Crystal  Space group  Functional  Result
tetragonal Rb2NaZrOF5  #107  r2SCAN  DOS effective mass m_d* of the conduction band 8.6 m_e; N_c at room temperature 6.3e+20 cm^-3; ΔE to next CB 0.34 eV; effective mass (holes) 6.1 m_e; hole DOS effective mass 11 m_e; 300 K effective density of valence-band states N_V 9.2e+20 cm^-3
orthorhombic La2Ru2In  #71  r2SCAN  formation enthalpy -0.33 eV/atom
Sr2Fe2O5  Fmmm  r2SCAN+U shifted to the HSE06 gap  energy at which direct absorption first reaches 1 per micrometre 3.61 eV; calculated absorption edge offset above E_g 0.49 eV; energy at which direct absorption first reaches 10 per micrometre 4.10 eV; direct-transition absorption coefficient α(589 nm) 0.00 per μm; maximum theoretical PV efficiency for a 0.5-micrometer-thick absorber (direct absorption only) 1.1 %
Cu2Zn3(SO4)2(OH)6·4H2O  P-1  r2SCAN  300 K effective density of valence-band states N_V 2.1e+20 cm^-3; VB1–VB2 splitting in the spin channel of the VBM 0.06 eV; energy spacing ΔE between the α- and β-spin valence-band tops 0.07 eV
cubic PtAsP  #198  r2SCAN  convex hull distance ΔE_hull 17 meV per atom; cohesive energy 4.65 eV/atom; theoretical density 9.90 g/cm³; SOC-corrected formation energy -0.673 eV/atom
tetragonal CaLa2Zn2  #127  r2SCAN  formation enthalpy -0.22 eV/atom
cubic WGa4  #229  r2SCAN  ⟨q_Bader⟩(W) -0.14 e; ⟨q_Bader⟩(Ga) 0.03 e
rhombohedral YCu4ZnGa2  #166  r2SCAN  unscreened Drude plasma energy 6.06 eV; lowest bare plasma energy over all polarisations 4.91 eV; lowest-energy plasmon 13.79 eV; plasmonic quality factor −ε_1/ε_2 at 633 nm 1.4; solar absorptance of an opaque sample 29 %; visible light transmittance of a 10 nm film 41 %